Calculated properties

Task: estimate the PBEsol (partly with r2SCAN force constants) + T-matrix and Boltzmann transport result for vanadium on the C site in 3C-carborundum (charge +3, V relaxed off the site, like an interstitial beside a vacancy, no free-carrier scattering, 1e20 defects/cm³) (remark: the same calculation in r2SCAN missed its lab check on dopants that give free carriers; the defect's scattering is probably a little low; may not be converged in the phonon mesh).
Answer: decrease in the lattice contribution to the thermal conductivity at room temperature 69 % and thermal resistivity increment ΔW (300 K) 4.5 m K/kW